DFT results

Formula  Functional  Remark  Result
Fe(100) on LaSe(100)  r2SCAN+rVV10  -  work of separation per unit area 1.46 J/m2; minimum distance across the interface d_min 2.55 Å; work function of Fe minus that of LaSe 1.48 eV
PtAs2(110) on ZnFe2O4(110), coincidence cell 2  r2SCAN+rVV10  -  work of separation per unit area 1.31 J/m2; minimum distance across the interface d_min 2.06 Å; interfacial dipole shift -0.272 eV
LiH(100) on CaTe(100)  r2SCAN+rVV10  -  work of separation per unit area 0.350 J/m2; minimum distance across the interface d_min 2.41 Å; interfacial dipole shift -0.495 eV
CuScO2(11-20) on GaAs(100)  r2SCAN+rVV10  -  work of separation per unit area 1.08 J/m2; minimum distance across the interface d_min 1.95 Å; interfacial dipole shift -1.75 eV
F-43m GaSb(110) on Pm-3m SrTiO3(110), fit 2  r2SCAN+rVV10  -  work of separation per unit area 0.600 J/m2; minimum distance across the interface d_min 1.88 Å; interfacial dipole shift 0.314 eV
NbRh3(110) on TiC(100), coincidence cell 2  r2SCAN+rVV10  -  work of separation per unit area 3.19 J/m2; minimum distance across the interface d_min 2.02 Å; work function of NbRh3 minus that of TiC -0.271 eV
hexagonal NbN(10-10) on Ni3Si(110)  r2SCAN+rVV10  -  work of separation per unit area 3.32 J/m2; minimum distance across the interface d_min 1.89 Å; work function of NbN minus that of Ni3Si 1.10 eV
InSiTe3(0001) on Ba2OTe(001)  r2SCAN+rVV10  -  work of separation per unit area 0.334 J/m2; minimum distance across the interface d_min 3.77 Å; interfacial dipole shift 0.541 eV
MnPd(110) on NiGe(101)  r2SCAN+rVV10  -  work of separation per unit area 3.31 J/m2; minimum distance across the interface d_min 2.49 Å; work function of MnPd minus that of NiGe -0.322 eV
InGaAs2(001) [zincblende (100)] on MgO(100)  r2SCAN+rVV10  -  work of separation per unit area 0.684 J/m2; minimum distance across the interface d_min 2.02 Å; interfacial dipole shift 1.72 eV
P4/mmm Sr2Nb5O9(001) on Fm-3m CaF2(110)  r2SCAN+rVV10  this method failed a lab check: work of separation  work of separation per unit area 0.838 J/m2
MgSe2(100) on Ag2O(110), coincidence cell 3  r2SCAN+rVV10  -  work of separation per unit area 0.913 J/m2; minimum distance across the interface d_min 1.96 Å; interfacial dipole shift 0.332 eV
Pm-3m YZn(110) on R3m InSe(0001)  r2SCAN+rVV10  this method failed a lab check: work of separation  work of separation per unit area 1.62 J/m2
YB6(111) on WC(11-20)  r2SCAN+rVV10  -  work of separation per unit area 3.52 J/m2; minimum distance across the interface d_min 1.63 Å; work function of YB6 minus that of WC -0.556 eV
Pbam Ti9Se2(010) on Fm-3m Au(111)  r2SCAN+rVV10  -  work of separation per unit area 2.33 J/m2; minimum distance across the interface d_min 2.68 Å; work function of Ti9Se2 minus that of Au -1.22 eV
ZrAl3(001) on TiN(100)  r2SCAN+rVV10  -  work of separation per unit area 1.71 J/m2; minimum distance across the interface d_min 2.18 Å; work function of ZrAl3 minus that of TiN 1.44 eV